Calculated properties

A surface Ti atom (bonded to 7 Si, and to O of the adsorbate; 0.1 Å below the adsorbate-free surface's top heavy atom) beside reacted NO (split into N (on Si and Ti) and O (on Si and Ti)) on pristine (001) facet of C54-type TiSi2 (adsorbate coverage of 0.64 per nm²) was studied in RPBE ΔSCF on r2SCAN+rVV10 geometries (remark: its lab check passed, but had no case like this; the thin slab distorts; the surface is metastable, as it has a lower form; other products may be lower), where its XPS chemical shift of Ti 2p3/2 from the substrate component equals 0.38 eV. Within r2SCAN ΔSCF on r2SCAN+rVV10 geometries, a surface Ti atom (bonded to 3 O, and to O of the adsorbate; 0.6 Å above the adsorbate-free surface's top heavy atom) beside reacted O3 (split into O (on Ti) and O2 (on Ti)) on TiN(111), with a full layer of O in the places of the next N, and H on one O in three (coverage 1.08 per nm²) (remark: its lab check passed, but had no case like this; an idealized termination; other products may be lower) is found to have a XPS chemical shift of Ti 2p3/2 from the substrate component of 1.42 eV, a Ti 2p3/2 BE shift from the substrate line (initial-state part only) of 0.99 eV and a final-state relaxation term in BE(Ti 2p3/2) − BE(substrate Ti 2p3/2) of 0.43 eV.